OH-terminated amorphous HfO₂ (6.7 OH nm⁻²), reaction [C4H9S]* + HfCp2Cl2 → Cl* + [C4H9S]Hf(C5H5)2Cl (HfCp2Cl2 = dichlorobis(cyclopentadienyl)hafnium) at a full inhibitor layer of butanethiol (bound by BuSH + OH* → C4H9S* + H2O; 3.3 per nm²), less one molecule per cell,, 1.19 nm² of surface per supercell | rev-vdW-DF2//r²SCAN+rVV10 (remark: not checked against measurements; one patch of a glass that a learned potential made) | E(separated products) − E(separated reactants): 0.49 eV
otherwise H-covered Si(110), reaction SiH2Cl* → SiH* + HCl(g) (elimination from an adsorbed fragment; the group's Cl leaves with one of its own H atoms) at two bonded surface atoms (Si-SiH2Cl and Si-H), 1.25 nm² cell | r²SCAN+rVV10 (remark: not checked against measurements) | energy of reaction to the separated products: 3.03 eV | reaction energy, final state = products on the surface before desorption: 2.73 eV | energy needed to release the adsorbed product into the gas phase: 0.30 eV
reaction Ru(chd)* → Ru(cyclo[CH2CHCHCHCHCH])* + H* on Ru(10-15), chd: 1,3-cyclohexadiene | rev-vdW-DF2 (remark: this method puts whole depositions too far uphill) | ΔE_r (each adsorbed species calculated separately): -0.43 eV
scission of surface-bound SiHN(CH₃)₂ into surface-bound N(CH₃)₂ and SiH on Mo(321) | r²SCAN+rVV10//rev-vdW-DF2 (remark: not checked against measurements) | ΔE_r (each adsorbed species calculated separately): -0.77 eV
Si₀.₇₅Ge₀.₂₅(001)-(2×1) at the Si in-plane lattice parameter (ε = −1.0%), otherwise clean, reaction H* + H* → H2(g) (recombinative desorption) at neighbouring atoms of two dimers in one row (Ge-H and Ge-H), slab model with a 2.36 nm² lateral cell | HSE06-D3(BJ)//r²SCAN+rVV10 (remark: not checked against measurements; one random arrangement of the alloy) | energy of reaction to the separated products: 0.96 eV | reaction energy, final state = products on the surface before desorption: 0.85 eV | energy needed to release the adsorbed product into the gas phase: 0.11 eV
a-Si₃N₄ with 4.3 NH₂/nm² and 4.3 NH/nm², reaction [C2H2N3]* + Ru(tmm)(CO)3 → [C2H2N3]Ru(tmm)(CO)2* + CO (Ru(tmm)(CO)3 = tricarbonyl(trimethylenemethane)ruthenium) at a full inhibitor layer of 1,2,4-triazole (bound by triazole + NH2* → C2H2N3* + NH3; 3.4 per nm²), less one molecule per cell,, 1.16 nm² of surface per supercell | HSE06-D3(BJ)//r²SCAN+rVV10 (remark: not checked against measurements; its edge-sharing tetrahedra may be unusually reactive; one patch of a glass that a learned potential made; the separated products may be too high; the slab has a lower form) | E(separated products) − E(separated reactants): 0.37 eV
elementary step SiH₂* + * → SiH* + H* on CoSi₂(111) with Si termination | RPBE//rev-vdW-DF2 (remark: not checked against measurements) | ΔE_r (each adsorbed species calculated separately): -0.42 eV
uncovered Co(0001) surface, reaction SiMe3* → SiMe2* + Me* (further dissociation; following SiMe3(NMe2) → SiMe3* + NMe2*; the grafted Si is bonded to three Co of the surface), slab model with a 0.84 nm² lateral cell | RPBE//r²SCAN+rVV10 (remark: not checked against measurements) | ΔE_rxn: 0.33 eV | reaction energy to the product, at the best site found: 0.02 eV